With r²SCAN+U+rVV10, we obtain for Cs2MnCl4F2 (space group I4/mmm) a calculated least direct gap of 1.25 eV and a calculated band gap with spin-orbit coupling of 1.25 eV. With r2SCAN meta-GGA, we obtain for LiNbO3-type PbNiO3 an elongation of the equilibrium shape of 1, a flatness of the equilibrium shape of 1.15, a share of the equilibrium shape on its main form of face of 31 %, a mean surface energy of the equilibrium shape of 1.005 J/m², a formation energy of a 5 nm particle of -0.984 eV per atom and a sphericity of the equilibrium shape of 0.95. Calculations on In2GeS4 (space group C2/m, #12) with HSE06 hybrid DFT yield a calculated band gap of 1.15 eV. Calculations on CdAlSbS (space group R3m, #160) with r2SCAN meta-GGA yield a bulk modulus of 55 GPa.